{"formula": "nitrogen vacancy near the interface of (0001)-oriented GaN with Al2O3", "case": "4.1-Å depth in GaN relative to interface 1, (0001) (Ga-polar) GaN face adjoining Al2O3, bonded to 4 Ga atoms", "xc": "TASK", "remark": "one site in one model; one charge is only metastable; the same calculation in HSE06 missed its lab check", "ε(+3/+1) − E_VBM, GaN [eV]": -0.06, "ε(+2/+1) − E_VBM, GaN [eV]": -0.14}
{"formula": "a Ga dangling bond (backed by three N) with added O near the interface of SiO2 on the polar faces of GaN", "case": "0.6 Å into the GaN from interface 1, the Ga face, (0001), of GaN against SiO2", "xc": "TASK", "remark": "one site in one model; a metastable level in HSE06; a lower structure may be missing; the passivant also bonds to other atoms; the same calculation in HSE06 missed its lab check", "ε(0/-1) − E_VBM, GaN [eV]": 0.38}